Computed values

Y3ScCu4 (space group No. 229) / PET-MAD-S 1.6 (machine-learned potential) / shear modulus (Hill average): 35.20 GPa / Young's modulus (Hill average): 90.93 GPa / highest zone-centre vibration of the computed cell: 185.3 cm⁻¹ / energy of mixing from YCu and ScCu in the Pm-3m structure: 19.51 meV/atom
(10-10) WZ AlAs surface, 6.9 Å thick film / HSE03 / computed band gap: 2.07 eV; vs expt.: bulk AlAs (cubic, F-43m): band gap = 2.16 eV (indirect)
SnSi2Ge3 (space group P3m1) / LDA / computed gap between filled and empty levels: 0.000 eV
BiSbSe2Te, neutral Sb monovacancy (V_Sb) in a sheet, cell size N_atoms = 20 / r2SCAN / computed widest gap near the Fermi level: 0.882 eV / computed gap between filled and empty levels: 0.000 eV